DFT results

Be<sub>3</sub>MgPo<sub>2</sub>Te<sub>2</sub> in No. 115 | an optimally tuned hybrid (PBE-based, with a spin-orbit correction) | calculated E<sub>g</sub>^dir − E<sub>g</sub> (optimally tuned hybrid) 0.02 eV
KNbO<sub>2</sub> in No. 187 | an optimally tuned hybrid (PBE-based, with a spin-orbit correction) | calculated E<sub>g</sub>^dir − E<sub>g</sub> (optimally tuned hybrid) 0.35 eV
selenium(IV) oxide in No. 26 | an optimally tuned hybrid (PBE-based, with a spin-orbit correction) | calculated E<sub>g</sub>^dir − E<sub>g</sub> (optimally tuned hybrid) 0.31 eV
Ca<sub>2</sub>CdO<sub>3</sub> in No. 12 | an optimally tuned hybrid (PBE-based, with a spin-orbit correction) | calculated E<sub>g</sub>^dir − E<sub>g</sub> (optimally tuned hybrid) 0.27 eV
CsScTe<sub>2</sub> in No. 140 | an optimally tuned hybrid (PBE-based, with a spin-orbit correction) | calculated E<sub>g</sub>^dir − E<sub>g</sub> (optimally tuned hybrid) 0.00 eV
Al<sub>2</sub>CuN<sub>4</sub>P in No. 31 | an optimally tuned hybrid (PBE-based, with a spin-orbit correction) | calculated E<sub>g</sub>^dir − E<sub>g</sub> (optimally tuned hybrid) 0.26 eV
AgGa<sub>2</sub>LiO<sub>4</sub> in No. 164 | an optimally tuned hybrid (PBE-based, with a spin-orbit correction) | calculated E<sub>g</sub>^dir − E<sub>g</sub> (optimally tuned hybrid) 1.22 eV
ordered Ba<sub>1.5</sub>Sr<sub>1.5</sub>BeO<sub>4</sub> in No. 155 | an optimally tuned hybrid (PBE-based, with a spin-orbit correction) | calculated E<sub>g</sub>^dir − E<sub>g</sub> (optimally tuned hybrid) 0.00 eV
ordered Mg<sub>0.25</sub>Zn<sub>0.75</sub>O in No. 160 | an optimally tuned hybrid (PBE-based, with a spin-orbit correction) | calculated E<sub>g</sub>^dir − E<sub>g</sub> (optimally tuned hybrid) 0.00 eV
BaGa<sub>2</sub>Te<sub>4</sub> in No. 97 | an optimally tuned hybrid (PBE-based, with a spin-orbit correction) | calculated E<sub>g</sub>^dir − E<sub>g</sub> (optimally tuned hybrid) 0.65 eV
CsBa2Nb3O10 in P4/mmm | an optimally tuned hybrid (PBE-based, with a spin-orbit correction) | calculated E<sub>g</sub>^dir − E<sub>g</sub> (optimally tuned hybrid) 0.35 eV
ScH2I in P21/c | an optimally tuned hybrid (PBE-based, with a spin-orbit correction) | calculated E<sub>g</sub>^dir − E<sub>g</sub> (optimally tuned hybrid) 0.20 eV
CdCu<sub>2</sub>Se<sub>4</sub>Si in No. 31 | an optimally tuned hybrid (PBE-based, with a spin-orbit correction) | calculated E<sub>g</sub>^dir − E<sub>g</sub> (optimally tuned hybrid) 0.00 eV
TiGe2O6 in P42/mnm | an optimally tuned hybrid (PBE-based, with a spin-orbit correction) | calculated E<sub>g</sub>^dir − E<sub>g</sub> (optimally tuned hybrid) 0.00 eV
KNaBiS2 in Pc | an optimally tuned hybrid (PBE-based, with a spin-orbit correction) | calculated E<sub>g</sub>^dir − E<sub>g</sub> (optimally tuned hybrid) 0.02 eV
Ge<sub>4</sub>Lu<sub>7</sub>O<sub>20</sub>Tl in No. 1 | an optimally tuned hybrid (PBE-based, with a spin-orbit correction) | calculated E<sub>g</sub>^dir − E<sub>g</sub> (optimally tuned hybrid) 0.05 eV
Cs<sub>2</sub>S<sub>2</sub>TeTi in No. 63 | an optimally tuned hybrid (PBE-based, with a spin-orbit correction) | calculated E<sub>g</sub>^dir − E<sub>g</sub> (optimally tuned hybrid) 0.02 eV
MoPoO5 in P21/c | an optimally tuned hybrid (PBE-based, with a spin-orbit correction) | calculated E<sub>g</sub>^dir − E<sub>g</sub> (optimally tuned hybrid) 0.24 eV
H<sub>2</sub>O<sub>2</sub>Zn<sub>2</sub> in No. 31 | an optimally tuned hybrid (PBE-based, with a spin-orbit correction) | calculated E<sub>g</sub>^dir − E<sub>g</sub> (optimally tuned hybrid) 0.00 eV
Ag2In2SiS6 in Cc | an optimally tuned hybrid (PBE-based, with a spin-orbit correction) | calculated E<sub>g</sub>^dir − E<sub>g</sub> (optimally tuned hybrid) 0.00 eV
F<sub>6</sub>GeHg in No. 148 | an optimally tuned hybrid (PBE-based, with a spin-orbit correction) | calculated E<sub>g</sub>^dir − E<sub>g</sub> (optimally tuned hybrid) 0.00 eV
anorpiment (diarsenic trisulfide) | an optimally tuned hybrid (PBE-based, with a spin-orbit correction) | calculated E<sub>g</sub>^dir − E<sub>g</sub> (optimally tuned hybrid) 0.26 eV
mercury(II) fluoride in No. 136 | an optimally tuned hybrid (PBE-based, with a spin-orbit correction) | calculated E<sub>g</sub>^dir − E<sub>g</sub> (optimally tuned hybrid) 0.03 eV
CuGa<sub>2</sub>O<sub>6</sub>P in No. 15 | an optimally tuned hybrid (PBE-based, with a spin-orbit correction) | calculated E<sub>g</sub>^dir − E<sub>g</sub> (optimally tuned hybrid) 0.00 eV